- HfO2 (amorphous, bare surface), reaction Hf(NMe2)4 → Hf(NMe2)3* + NMe2* (Hf(NMe2)4 = tetrakis(dimethylamido)hafnium) at a full inhibitor layer of butanethiol (bound by BuSH → C4H9S* + H*; 0.8 per nm²), 1.19 nm² slab cell, gas phase at 10 Pa: transition-state theory on optB88-vdW//r2SCAN+rVV10 (remark: not checked against measurements; an unconfirmed saddle; one patch of a glass that a learned potential made; the product can fall back, so it assumes a further step that takes 1 s; with estimated vibrations) log10 of the net rate per site in s⁻¹, ignoring competing reactions (150 °C) -9.0, log10 of the net rate per site in s⁻¹, ignoring competing reactions (250 °C) -7.2, log10 of the net rate per site in s⁻¹, ignoring competing reactions (350 °C) -5.9